Calculated properties

amorphous phase of In-Ga-Zn-O with 4:1:1 cation stoichiometry, In atom (bonded to 5 O; 2.60 Å from the defect) at interstitial H (charge +1; as a hydroxyl; nearest metals In at 2.6 Å, In at 2.6 Å, In at 2.7 Å, In at 3.2 Å and In at 3.5 Å) | r2SCAN (remark: not checked against measurements; a learned potential made the glass; the structure isn't a minimum in HSE06; without the cell's charged background, about 0.2 eV higher per unit of positive charge; with the core hole its sign may differ) | initial-state chemical shift of the In 1s binding energy from its mean in the defect-free film -0.23 eV | In 1s binding energy shift without final-state effects, relative to the same atom in the absence of the defect 0.19 eV
amorphous In-Ga-Zn oxide (In:Ga:Zn = 2:1:1), In atom (bonded to 5 O and 1 H; to 6 O without the defect; 2.15 Å from the defect) at an O vacancy holding two H (charge +2; as one H on metal and a hydroxyl; the missing O was bonded to 1 In, 1 Ga and 1 Zn; nearest metals Ga at 1.8 Å, Zn at 2.1 Å, In at 2.1 Å, Ga at 3.0 Å and Zn at 3.6 Å) | r2SCAN (remark: not checked against measurements; a learned potential made the glass; includes a lasting rearrangement of the glass; without the cell's charged background, about 0.2 eV higher per unit of positive charge; with the core hole its sign may differ) | initial-state chemical shift of the In 1s binding energy from its mean in the defect-free film -0.06 eV | In 1s binding energy shift without final-state effects, relative to the same atom in the absence of the defect 0.62 eV
amorphous In-Zn oxide (In:Zn = 1:5), In atom (bonded to 6 O; 3.60 Å from the defect) at an O vacancy (charge +2; the missing O was bonded to 4 Zn; nearest metals Zn at 1.9 Å, Zn at 2.3 Å, Zn at 2.3 Å, Zn at 2.6 Å and Zn at 3.1 Å) | r2SCAN (remark: not checked against measurements; a learned potential made the glass; without the cell's charged background, about 0.2 eV higher per unit of positive charge; with the core hole its sign may differ) | initial-state chemical shift of the In 1s binding energy from its mean in the defect-free film -0.25 eV | In 1s binding energy shift without final-state effects, relative to the same atom in the absence of the defect 0.07 eV
amorphous phase of In-Ga-Zn-O with 2:1:2 cation stoichiometry, In atom (bonded to 5 O; 3.89 Å from the defect) at an O vacancy holding one H (charge +1; as H on metal; the missing O was bonded to 3 In and 1 Ga; nearest metals Ga at 1.9 Å, In at 2.2 Å, In at 2.4 Å, In at 2.5 Å and Ga at 3.4 Å) | r2SCAN (remark: not checked against measurements; a learned potential made the glass; without the cell's charged background, about 0.2 eV higher per unit of positive charge; with the core hole its sign may differ) | initial-state chemical shift of the In 1s binding energy from its mean in the defect-free film 0.09 eV | In 1s binding energy shift without final-state effects, relative to the same atom in the absence of the defect 0.09 eV
amorphous In-Ga-Zn oxide (In:Ga:Zn = 4:2:3), In atom (bonded to 6 O; to 5 O without the defect; 3.78 Å from the defect) at an O vacancy (charge +2; the missing O was bonded to 2 In and 1 Zn; nearest metals Zn at 2.0 Å, In at 2.4 Å, In at 2.6 Å, In at 3.1 Å and Zn at 3.1 Å) | r2SCAN (remark: not checked against measurements; a learned potential made the glass; without the cell's charged background, about 0.2 eV higher per unit of positive charge; with the core hole its sign may differ) | initial-state chemical shift of the In 1s binding energy from its mean in the defect-free film -0.31 eV | In 1s binding energy shift without final-state effects, relative to the same atom in the absence of the defect 0.05 eV
amorphous phase of In-Ga-Zn-O with 1:1:2 cation stoichiometry, In atom (bonded to 5 O; to 6 O without the defect; 2.22 Å from the defect) at an O vacancy (charge +2; the missing O was bonded to 2 In and 1 Ga; nearest metals In at 2.2 Å, Ga at 2.5 Å, In at 2.5 Å, Zn at 3.4 Å and In at 3.9 Å) | r2SCAN (remark: not checked against measurements; a learned potential made the glass; includes a lasting rearrangement of the glass; without the cell's charged background, about 0.2 eV higher per unit of positive charge; with the core hole its sign may differ) | initial-state chemical shift of the In 1s binding energy from its mean in the defect-free film 0.15 eV | In 1s binding energy shift without final-state effects, relative to the same atom in the absence of the defect 0.32 eV
amorphous phase of In-Ga-Zn-O with 1:2:1 cation stoichiometry, In atom (bonded to 5 O; to 6 O without the defect; 3.87 Å from the defect) at interstitial H (charge -1; as H on metal; nearest metals Zn at 1.6 Å, In at 1.9 Å, Ga at 2.8 Å, In at 2.9 Å and In at 2.9 Å) | r2SCAN (remark: not checked against measurements; a learned potential made the glass; usually not the lowest form at this charge; without the cell's charged background, about 0.2 eV higher per unit of positive charge; with the core hole its sign may differ) | initial-state chemical shift of the In 1s binding energy from its mean in the defect-free film 0.06 eV | In 1s binding energy shift without final-state effects, relative to the same atom in the absence of the defect -0.22 eV
amorphous In-Ga-Zn oxide (In:Ga:Zn = 3:2:1), In atom (neighbours O at 2.06, 2.09, 2.15, 2.18 and 2.34 Å; nearest metal Zn at 3.01 Å), defect-free, quenched sample 2 | r2SCAN (remark: not checked against measurements; a learned potential made the glass) | initial-state chemical shift of the In 1s binding energy from its mean in the defect-free film 0.28 eV
amorphous InGaZnO4, In atom (bonded to 5 O; 3.91 Å from the defect) at an O vacancy holding two H (charge +2; as one H on metal and a hydroxyl; the missing O was bonded to 1 In, 1 Ga and 1 Zn; nearest metals Zn at 1.9 Å, Ga at 2.0 Å, In at 2.5 Å, Ga at 2.7 Å and Ga at 3.1 Å) | r2SCAN (remark: not checked against measurements; a learned potential made the glass; without the cell's charged background, about 0.2 eV higher per unit of positive charge; with the core hole its sign may differ) | initial-state chemical shift of the In 1s binding energy from its mean in the defect-free film 0.17 eV | In 1s binding energy shift without final-state effects, relative to the same atom in the absence of the defect 0.08 eV
amorphous In-Ga-Zn oxide (In:Ga:Zn = 1:4:1), In atom (bonded to 6 O; to 5 O without the defect; 2.86 Å from the defect) at interstitial H (charge -1; as a hydroxyl; nearest metals Ga at 2.6 Å, In at 2.7 Å, In at 2.8 Å, In at 2.9 Å and Zn at 2.9 Å) | r2SCAN (remark: not checked against measurements; a learned potential made the glass; metals trap two of the electrons, and in HSE06 such forms are almost never as stable as charge +1; includes a lasting rearrangement of the glass; without the cell's charged background, about 0.2 eV higher per unit of positive charge; with the core hole its sign may differ) | initial-state chemical shift of the In 1s binding energy from its mean in the defect-free film -0.29 eV | In 1s binding energy shift without final-state effects, relative to the same atom in the absence of the defect -0.65 eV
amorphous In-Ga-Zn oxide (In:Ga:Zn = 1:3:2), In atom (bonded to 6 O; 3.35 Å from the defect) at interstitial H (charge -1; as a hydroxyl; nearest metals Zn at 2.6 Å, Ga at 2.6 Å, Ga at 2.7 Å, In at 3.3 Å and In at 3.3 Å) | r2SCAN (remark: not checked against measurements; a learned potential made the glass; metals trap two of the electrons, and in HSE06 such forms are almost never as stable as charge +1; without the cell's charged background, about 0.2 eV higher per unit of positive charge; with the core hole its sign may differ) | initial-state chemical shift of the In 1s binding energy from its mean in the defect-free film 0.09 eV | In 1s binding energy shift without final-state effects, relative to the same atom in the absence of the defect 0.08 eV
amorphous In-Ga-Zn oxide (In:Ga:Zn = 3:1:2), In atom (bonded to 5 O; 3.85 Å from the defect) at an O vacancy (charge +2; the missing O was bonded to 3 In and 1 Zn; nearest metals In at 2.4 Å, In at 2.5 Å, In at 2.6 Å, Zn at 2.8 Å and In at 3.5 Å) | r2SCAN (remark: not checked against measurements; a learned potential made the glass; without the cell's charged background, about 0.2 eV higher per unit of positive charge; with the core hole its sign may differ) | initial-state chemical shift of the In 1s binding energy from its mean in the defect-free film 0.02 eV | In 1s binding energy shift without final-state effects, relative to the same atom in the absence of the defect 0.04 eV
amorphous In-Ga-Zn oxide (In:Ga:Zn = 5:1:3), In atom (bonded to 6 O; 3.05 Å from the defect) at interstitial H (charge +1; as a hydroxyl; nearest metals Zn at 2.4 Å, In at 2.7 Å, In at 2.9 Å, In at 2.9 Å and In at 2.9 Å) | r2SCAN (remark: not checked against measurements; a learned potential made the glass; includes a lasting rearrangement of the glass; without the cell's charged background, about 0.2 eV higher per unit of positive charge; with the core hole its sign may differ) | initial-state chemical shift of the In 1s binding energy from its mean in the defect-free film -0.02 eV | In 1s binding energy shift without final-state effects, relative to the same atom in the absence of the defect -0.06 eV
amorphous In-Zn-O with In:Zn = 1:1, In atom (bonded to 6 O; to 5 O without the defect; 3.38 Å from the defect) at an O vacancy (charge +2; the missing O was bonded to 4 In; nearest metals In at 1.8 Å, In at 2.3 Å, In at 2.7 Å, In at 2.7 Å and In at 3.4 Å) | r2SCAN (remark: not checked against measurements; a learned potential made the glass; the structure isn't a minimum in HSE06; includes a lasting rearrangement of the glass; without the cell's charged background, about 0.2 eV higher per unit of positive charge; with the core hole its sign may differ) | initial-state chemical shift of the In 1s binding energy from its mean in the defect-free film 0.23 eV | In 1s binding energy shift without final-state effects, relative to the same atom in the absence of the defect -0.15 eV
glassy In<sub>2</sub>O<sub>3</sub>, In atom (bonded to 5 O; to 4 O without the defect; 3.46 Å from the defect) at interstitial H (charge +1; as a hydroxyl; nearest metals In at 2.7 Å, In at 2.8 Å, In at 3.1 Å, In at 3.2 Å and In at 3.2 Å) | r2SCAN (remark: not checked against measurements; a learned potential made the glass; includes a lasting rearrangement of the glass; without the cell's charged background, about 0.2 eV higher per unit of positive charge; with the core hole its sign may differ) | initial-state chemical shift of the In 1s binding energy from its mean in the defect-free film 0.26 eV | In 1s binding energy shift without final-state effects, relative to the same atom in the absence of the defect 0.14 eV
amorphous In-Zn oxide (In:Zn = 2:1), In atom (neighbours O at 2.09, 2.11, 2.13 and 2.58 Å; H at 1.88 Å; nearest metal In at 3.37 Å; 1.88 Å from the defect) at an O vacancy holding one H (charge +1; as H on metal; the missing O was bonded to 3 In; nearest metals In at 2.0 Å, In at 2.1 Å, In at 2.8 Å, In at 3.3 Å and In at 3.7 Å) | r2SCAN (remark: not checked against measurements; a learned potential made the glass; without the cell's charged background, about 0.2 eV higher per unit of positive charge; with the core hole its sign may differ) | initial-state chemical shift of the In 1s binding energy from its mean in the defect-free film 0.78 eV | In 1s binding energy shift without final-state effects, relative to the same atom in the absence of the defect 0.53 eV
amorphous In-Zn-O with In:Zn = 1:2, In atom (bonded to 6 O; 3.54 Å from the defect) at an O vacancy holding two H (charge +2; as one H on metal and a hydroxyl; the missing O was bonded to 2 In and 2 Zn; nearest metals Zn at 2.0 Å, In at 2.1 Å, In at 2.6 Å, Zn at 3.0 Å and Zn at 3.0 Å) | r2SCAN (remark: not checked against measurements; a learned potential made the glass; without the cell's charged background, about 0.2 eV higher per unit of positive charge; with the core hole its sign may differ) | initial-state chemical shift of the In 1s binding energy from its mean in the defect-free film 0.27 eV | In 1s binding energy shift without final-state effects, relative to the same atom in the absence of the defect 0.00 eV
amorphous In-Ga-Zn oxide (In:Ga:Zn = 3:1:1), In atom (bonded to 6 O; 2.84 Å from the defect) at interstitial H (charge -1; as a hydroxyl; nearest metals Zn at 2.3 Å, Zn at 2.5 Å, In at 2.5 Å, In at 2.8 Å and Ga at 3.0 Å) | r2SCAN (remark: not checked against measurements; a learned potential made the glass; metals trap two of the electrons, and in HSE06 such forms are almost never as stable as charge +1; includes a lasting rearrangement of the glass; without the cell's charged background, about 0.2 eV higher per unit of positive charge; with the core hole its sign may differ) | initial-state chemical shift of the In 1s binding energy from its mean in the defect-free film 0.66 eV | In 1s binding energy shift without final-state effects, relative to the same atom in the absence of the defect 0.07 eV
amorphous In-Zn-O with In:Zn = 1:3, In atom (bonded to 5 O and 1 H; to 6 O without the defect; 1.95 Å from the defect) at an O vacancy holding one H (charge +1; as H on metal; the missing O was bonded to 2 In and 1 Zn; nearest metals Zn at 1.8 Å, In at 2.1 Å, Zn at 2.7 Å, In at 2.7 Å and Zn at 2.9 Å) | r2SCAN (remark: not checked against measurements; a learned potential made the glass; includes a lasting rearrangement of the glass; without the cell's charged background, about 0.2 eV higher per unit of positive charge; with the core hole its sign may differ) | initial-state chemical shift of the In 1s binding energy from its mean in the defect-free film 0.01 eV | In 1s binding energy shift without final-state effects, relative to the same atom in the absence of the defect 0.15 eV
amorphous In-Ga-O with In:Ga = 3:1, In atom (bonded to 6 O; 3.47 Å from the defect) at interstitial H (charge +1; as a hydroxyl; nearest metals Ga at 2.4 Å, In at 2.5 Å, Ga at 2.5 Å, In at 2.5 Å and In at 2.6 Å) | r2SCAN (remark: not checked against measurements; a learned potential made the glass; the structure isn't a minimum in HSE06; without the cell's charged background, about 0.2 eV higher per unit of positive charge; with the core hole its sign may differ) | initial-state chemical shift of the In 1s binding energy from its mean in the defect-free film 0.37 eV | In 1s binding energy shift without final-state effects, relative to the same atom in the absence of the defect 0.14 eV
amorphous phase of In-Ga-Zn-O with 5:1:6 cation stoichiometry, In atom (bonded to 6 O; to 5 O without the defect; 3.35 Å from the defect) at an O vacancy (charge +2; the missing O was bonded to 2 In and 1 Zn; nearest metals Zn at 2.1 Å, In at 2.4 Å, In at 2.4 Å, Zn at 3.0 Å and In at 3.3 Å) | r2SCAN (remark: not checked against measurements; a learned potential made the glass; includes a lasting rearrangement of the glass; without the cell's charged background, about 0.2 eV higher per unit of positive charge; with the core hole its sign may differ) | initial-state chemical shift of the In 1s binding energy from its mean in the defect-free film 0.20 eV | In 1s binding energy shift without final-state effects, relative to the same atom in the absence of the defect -0.14 eV